zinc-blende aluminum arsenide (F-43m), neutral Al_i defect, 32-atom host supercell, Al-rich regime by PBE (remark: doubtful: it includes the strain energy of another functional's geometry) => defect formation enthalpy ΔHf 3.58 eV
ScCoSi (010) surface (Pnma), film 3.9 angstroms in thickness by PBEsol (remark: doubtful: it includes the strain energy of another functional's geometry) => surface formation energy 2.15 J m⁻²
Sc4InAl3N8 (P2/m) by r2SCAN => formation energy -1.47 eV atom⁻¹
Cs2PbGeI4Br2 (I4/mmm) by PBE => orientationally averaged effective hole mass (harmonic average) 0.051 m0
body-centered cubic niobium metal, neutral N_i defect, 32 atoms per supercell, pure elements as reference by PW91 (remark: doubtful: it includes the strain energy of another functional's geometry) => defect formation enthalpy ΔHf -2.26 eV
marcasite-type nickel diantimonide by PBEsol (remark: doubtful: it includes the strain energy of another functional's geometry) => formation energy -0.23 eV atom⁻¹; vs measured: formation enthalpy = -74.1 kJ/mol, or -0.256 eV/atom (ε)
Sb4SSe3Te2 (Cm), sheet, 2 layers by r2SCAN+rVV10 (remark: doubtful) => electron effective mass m* 0.14 m0
HfSeTe (P2/m) by PBE+D3(BJ) => formation energy -1.07 eV atom⁻¹
RhPt (110) surface (P4/mmm), film 7.7 angstroms in thickness by revPBE (remark: doubtful: it includes the strain energy of another functional's geometry) => surface formation energy 1.83 J m⁻²
2H-tantalum(IV) sulfide, freestanding sheet, number of layers: 2 by vdW-DF-cx => electronic DOS in a window of about ±0.2 eV centered on the Fermi energy 0.758 states/eV per atom
Zn5S2Se2Te (I-4m2) by PBE => electron effective mass m* 0.11 m0
BiSbI2Br4, freestanding sheet by PBE => electron affinity (EA) 4.18 eV
anti-NiAs-type niobium mononitride by SevenNet-l3i5 (machine-learned potential) => formation energy -1.07 eV atom⁻¹; vs measured: NbN (hexagonal): formation enthalpy = -55.9 kcal/mol, or -1.21 eV/atom (298 K)
orthorhombic tungsten telluride by PBE+D3(BJ) => formation energy -0.09 eV atom⁻¹; vs measured: formation enthalpy = -38 kJ/mol, or -0.131 eV/atom (single crystal, 298.15 K, fluorine combustion calorimetry)
S-phase MgCuAl2 by LDA => electronic DOS in a window of about ±0.2 eV centered on the Fermi energy 0.278 states/eV per atom
STO (P4/mmm), P_O defect (site 2 of 2), +1% biaxial strain in the (001) plane, 1/18 doping by PBE => M_tot per cell 1 μB, maximum local spin moment 0.782 μB
BaSrRu2O6 (Amm2) by PBEsol => electronic DOS in a window of about ±0.4 eV centered on the Fermi energy 0.609 states/eV per atom
hexagonal cadmium telluride (10-10) surface, film 8.1 angstroms in thickness by PBE => surface formation energy 0.17 J m⁻²
ordered Si2.5Ge1.5C (Cm), Sb_Ge defect (site 2 of 3), site fraction 1/9 by r2SCAN => a-axis lattice constant 11.72 angstrom, lattice parameter b 3.610 angstrom, unit cell dimension c 8.895 angstrom, average of the 4 shortest interatomic distances from the doping site 2.494 angstrom, relative change in volume per atom 1.629 %
Hf6C5 (C2/m), Cl_C defect (site 1 of 3), Cl doping level: 6.67% by PBE => electronic DOS in a window of about ±0.4 eV centered on the Fermi energy 0.267 states/eV per atom
VCoNiSi3 (R3m), neutral Si_Co defect (next to 7 Si and 1 V), 36-atom host supercell by r2SCAN => mean radial shift ⟨Δr⟩ of the defect's first neighbours (negative if inward) 0.127 angstrom, maximum atomic displacement in the host lattice 0.191 angstrom
zinc-blende aluminium phosphide (F-43m), As_P defect, site fraction 1/16 by HSE06@PBE => calculated widest gap in the density of states around EF 2.242 eV, calculated energy of the lowest unoccupied state relative to the highest occupied state 2.242 eV; vs measured: undoped AlP (cubic, F-43m): band gap = 2.42 eV
rhombohedral tricalcium silicate by RPBE (remark: doubtful: it includes the strain energy of another functional's geometry) => formation energy -2.88 eV atom⁻¹; vs measured: formation enthalpy = -700.6 kcal/mol (hatrurite)
PdNiSi2 (100) surface (Pmn21), film 11.9 angstroms in thickness by r2SCAN => workfunction 4.73 eV
Hf2P2S (10-11) surface (P-3m1), film 9.3 angstroms in thickness by PBE => surface formation energy 0.95 J m⁻²
ordered Ta0.75Nb0.25C (010) surface (C2/m), film 6.3 angstroms in thickness by r2SCAN => electronic DOS in a window of about ±0.2 eV centered on the Fermi energy 0.372 states/eV per atom
WGeSi (I4mm), Sn substituting for Ge, 1 in 9 by PBE => a-axis lattice constant 3.302 angstrom, unit cell dimension c 8.152 angstrom, average of the 10 shortest interatomic distances from the doping site 2.758 angstrom, relative change in volume per atom 1.768 %
YScInN3 (P3m1), Ti_Y defect, site fraction 1/4 by PBE => ΔE_sub 0.85 eV
Bi2InSbTe6, P substituting for Te (site 2 of 6) in a sheet, 1 in 12 by PBEsol => a-axis lattice constant 4.195 angstrom, lattice parameter b 7.346 angstrom, geometric thickness (center to center of the outermost atoms) 7.471 angstrom, average of the 3 shortest interatomic distances from the doping site 2.619 angstrom, per-atom area change ΔA/A0 -2.355 %
IrO2, (100) film, about 11 Å thick, with Se for the outermost O by LDA => electronic DOS in a window of about ±0.2 eV centered on the Fermi energy 0.673 states/eV per atom
tetragonal hafnia (100) surface, film 14.1 angstroms in thickness by LDA => valence band maximum below the vacuum level 5.96 eV
ZrPtSi (Pnma) by PBE => formation energy -1.17 eV atom⁻¹